Simulation summary

MgPbZn2Se4 (I-42m) (on the lattice of MgCdZn2Se4) was studied in M05-2X, where its computed energy band gap equals 3.65 eV. Zr₂Ru₃CoSi₂Ge (Amm2) was studied in SCAN, where its computed energy band gap equals 0.00 eV. Pb₃HgSTe₃ (R3m) was studied in HSE06, where its computed energy band gap equals 0.43 eV. As₂Ga₂S₃Te₃ (R3m) (+1% biaxial strain in the (0001) plane) was studied in r2SCAN+rVV10, where its computed energy band gap equals 0.00 eV. Within HSEsol, chalcopyrite AgAlSe₂ is found to have a computed energy band gap of 2.13 eV. As measured, it has a band gap of 2.55 eV (chalcopyrite). Within DD-RSH-CAM, CS₁₄ (R3̄m) (at 1.5 GPa) is found to have a computed energy band gap of 4.17 eV. In₃AlGaPAs₄ (C2) (-4.5% biaxial strain in the (100) plane) was studied in HSE06, where its computed energy band gap equals 1.21 eV. Ba2SnBi2 (Cmc21) was studied in r2SCAN, where its computed energy band gap equals 0.16 eV. ZrS₂I₂ (P1̄) (+1.5% biaxial strain in the (001) plane, other dimensions held) was studied in HSE06+D3, where its computed energy band gap equals 2.15 eV. Within HSE06@PBE, Al₂TaNbO₈ (Cm) (-1% biaxial strain in the (100) plane) is found to have a computed energy band gap of 5.73 eV. dolomite CaMgC₂O₆ (+1.6% uniaxial strain along [11-20]) was studied in DD-r2SCANH, where its computed energy band gap equals 9.75 eV. Within LDA, ZrPdGe2 (P4/nmm) is found to have a computed energy band gap of 0.00 eV. Within rMS-RPBEl, ScTi2Cr3 (P4/mmm) (remark: doubtful) is found to have a computed energy band gap of 0.00 eV. Within HSE06, Ba₃Mg₄Zn₂Sb₆ (P31m) (-1.6% uniaxial strain along [11-20]) is found to have a computed energy band gap of 1.03 eV. Hg2SnGeBi3P (P1) was studied in LDA, where its computed energy band gap equals 0.00 eV. GdCoIn₅ (P4/mmm) was studied in PBEsol, where its computed energy band gap equals 0.00 eV. Within HSE06, RuCo3NiAg3 (P1) (P1 order with 40% unlike pairs) is found to have a computed energy band gap of 0.00 eV. Within GW (G0W0 from r2SCAN), GaAl7P2As6 (Pm) is found to have a computed energy band gap of 2.22 eV. Ti₂C (P3̄m1) was studied in HSE06, where its computed energy band gap equals 0.00 eV. Within HISS, TaW₄ (I4/m) is found to have a computed energy band gap of 0.00 eV. Within N12, Sn₃SSe₂Te₃ (P3m1) (on the lattice of Pt3SSe2Te3) is found to have a computed energy band gap of 0.00 eV. MgLa2SiSe6 (R-3) was studied in PBEsol, where its computed energy band gap equals 0.68 eV. Nb2Co3Cu (R-3m) (-2% biaxial strain in the (10-10) plane) was studied in PBEsol, where its computed energy band gap equals 0.00 eV. Mn₂IrN (P6̄m2) was studied in HSEsol, where its computed energy band gap equals 0.00 eV.